{"formula": "sodium tetrachlorogallate (NaGaCl₄)", "sg": "P2₁2₁2₁", "xc": "r2SCAN+rVV10", "elastic modulus c11 [GPa]": 31.8, "elastic modulus c12 [GPa]": 11.5, "elastic modulus c13 [GPa]": 11.4, "elastic modulus c22 [GPa]": 29.1, "elastic modulus c23 [GPa]": 10.1, "elastic modulus c33 [GPa]": 24.3}
{"formula": "ScZr₂NiCu₂Ga₃", "sg": "Amm2", "xc": "r2SCAN meta-GGA", "elastic modulus c44 [GPa]": 69.4, "elastic modulus c55 [GPa]": 92.9, "elastic modulus c66 [GPa]": 95.6}
{"formula": "Zr₆Au₁₆Al₇", "sg": "Fm3̄m", "xc": "r2SCAN meta-GGA", "elastic modulus c11 [GPa]": 217, "elastic modulus c12 [GPa]": 106, "elastic modulus c44 [GPa]": 62.1}
{"formula": "CaRuB4", "sg": "Cmmm", "xc": "r2SCAN meta-GGA", "elastic modulus c11 [GPa]": 463, "elastic modulus c12 [GPa]": 74.3, "elastic modulus c13 [GPa]": 86.9, "elastic modulus c22 [GPa]": 444, "elastic modulus c23 [GPa]": 89.8, "elastic modulus c33 [GPa]": 401}
{"formula": "HfNbSe4", "sg": "C2/m", "xc": "r2SCAN+rVV10", "elastic modulus c46 [GPa]": -12.3}
{"formula": "Sr₂Cu(HSeO₃)₂(SeO₃)₂", "sg": "P1̄", "xc": "r2SCAN meta-GGA", "elastic modulus c24 [GPa]": -3.0, "elastic modulus c25 [GPa]": 2.8, "elastic modulus c26 [GPa]": 0.1, "elastic modulus c34 [GPa]": 1.4, "elastic modulus c35 [GPa]": 0.1, "elastic modulus c36 [GPa]": -2.4}
{"formula": "Mg2ZrNi9", "sg": "R-3m", "xc": "r2SCAN meta-GGA", "elastic modulus c11 [GPa]": 277, "elastic modulus c12 [GPa]": 124, "elastic modulus c13 [GPa]": 96.2, "elastic modulus c33 [GPa]": 297, "elastic modulus c44 [GPa]": 68.1, "elastic modulus c14 [GPa]": 12.0}
{"formula": "Ca₅Pd₄Au", "sg": "P4/mmm", "xc": "r2SCAN meta-GGA", "elastic modulus c11 [GPa]": 93.4, "elastic modulus c12 [GPa]": 45.9, "elastic modulus c13 [GPa]": 42.3, "elastic modulus c33 [GPa]": 92.3, "elastic modulus c44 [GPa]": 26.8, "elastic modulus c66 [GPa]": 26.0}
{"formula": "HfZr2Ni2Pd2Sb4", "sg": "Pm", "xc": "r2SCAN meta-GGA", "elastic modulus c11 [GPa]": 145, "elastic modulus c12 [GPa]": 87.2, "elastic modulus c13 [GPa]": 79.3, "elastic modulus c22 [GPa]": 154, "elastic modulus c23 [GPa]": 100, "elastic modulus c33 [GPa]": 207}
{"formula": "C28H22Cd3O20P4", "sg": "P-1", "xc": "r2SCAN+rVV10", "elastic modulus c44 [GPa]": 22.9, "elastic modulus c55 [GPa]": 10.6, "elastic modulus c66 [GPa]": 8.7, "elastic modulus c14 [GPa]": 2.0, "elastic modulus c15 [GPa]": -1.6, "elastic modulus c16 [GPa]": 0.7}
{"formula": "Ta2NbSi2", "sg": "P4/mbm", "xc": "r2SCAN meta-GGA", "elastic modulus c11 [GPa]": 388, "elastic modulus c12 [GPa]": 136, "elastic modulus c13 [GPa]": 147, "elastic modulus c33 [GPa]": 322, "elastic modulus c44 [GPa]": 147, "elastic modulus c66 [GPa]": 125}
{"formula": "IrSi₆₄", "sg": "R3̄m", "xc": "r2SCAN meta-GGA", "elastic modulus c11 [GPa]": 188, "elastic modulus c12 [GPa]": 60.9, "elastic modulus c13 [GPa]": 44.1, "elastic modulus c33 [GPa]": 200, "elastic modulus c44 [GPa]": 53.1, "elastic modulus c14 [GPa]": -15.5}
{"formula": "Gd₄Zr₃O₁₂", "sg": "P1̄", "xc": "r2SCAN meta-GGA", "elastic modulus c45 [GPa]": -1.0, "elastic modulus c46 [GPa]": 4.0, "elastic modulus c56 [GPa]": 7.3}
{"formula": "thallous dihydrogen phosphate (TlH₂PO₄)", "sg": "P2₁/c", "xc": "r2SCAN meta-GGA", "elastic modulus c46 [GPa]": 0.5}
{"formula": "YCoSi", "sg": "P4/nmm", "xc": "r2SCAN meta-GGA", "elastic modulus c11 [GPa]": 196, "elastic modulus c12 [GPa]": 30.2, "elastic modulus c13 [GPa]": 72.2, "elastic modulus c33 [GPa]": 128, "elastic modulus c44 [GPa]": 57.7, "elastic modulus c66 [GPa]": 98.7}
{"formula": "Gd₃AuO₆", "sg": "P1̄", "xc": "r2SCAN meta-GGA", "elastic modulus c11 [GPa]": 227, "elastic modulus c12 [GPa]": 105, "elastic modulus c13 [GPa]": 117, "elastic modulus c22 [GPa]": 315, "elastic modulus c23 [GPa]": 90.2, "elastic modulus c33 [GPa]": 186}